First-principles data

With r²SCAN ΔSCF on r²SCAN+rVV10 geometries, we obtain for an O atom (bonded to C, and to Hf of the surface; accepting an H bond from O) of intact adsorbed hexafluoroacetylacetone (enol) on fluorinated monoclinic HfO2(001), with 7.6 bridging F per nm² (coverage 0.95 per nm²) (remark: its lab check passed, but had no case like this; one of several forms of this termination; the surface is metastable, as it has a lower form; at best metastable, as a reacted form is lower) a binding energy E$_b$ of the oxygen 1s level with respect to the vacuum level of the surface without adsorbates (calibrated to one measured line) of 537.31 eV, a ΔE$_B$(O 1s) relative to the substrate line of 0.87 eV, a ΔBE_initial(O 1s) vs. substrate peak of 0.00 eV and a final-state component of the O 1s CLS (referenced to the substrate line) of 0.87 eV.

With HSE06 ΔSCF on r²SCAN+rVV10 geometries, we obtain for a surface O atom (bonded to H and Si, and to Mn of the adsorbate; level with the adsorbate-free surface's top heavy atom) beside the adsorbed product of the step O-Mn(EtCp)* + HCOOH → O-Mn(O2CH)* + EtCpH (earlier: Mn(EtCp)2 binds at O-H and loses EtCp as EtCpH) on (101)-oriented α-cristobalite SiO$_2$ with a single-silanol surface concentration of 4.9 × 10¹⁴ cm⁻² (0.61 nm⁻² coverage) (remark: its lab check passed, but had no case like this; the product may have lower forms) a binding energy E$_b$ of the oxygen 1s level with respect to the vacuum level of the surface without adsorbates (calibrated to one measured line) of 539.20 eV and a ΔE$_B$(O 1s) relative to the substrate line of 1.25 eV.

With r²SCAN ΔSCF on r²SCAN+rVV10 geometries, we obtain for a surface O atom (bonded to 2 Zr, and to S of the adsorbate; 0.2 Å above the adsorbate-free surface's top heavy atom) beside reacted SOCl2 (split into ClOS (on O and Zr) and Cl (on Zr)) on clean monoclinic ZrO$_2$($\bar{1}$11) surface (0.75 nm⁻² coverage) (remark: its lab check passed, but had no case like this; other products may be lower) a binding energy E$_b$ of the oxygen 1s level with respect to the vacuum level of the surface without adsorbates (calibrated to one measured line) of 537.76 eV, a ΔE$_B$(O 1s) relative to the substrate line of 2.61 eV, a ΔBE_initial(O 1s) vs. substrate peak of 1.91 eV and a final-state component of the O 1s CLS (referenced to the substrate line) of 0.70 eV.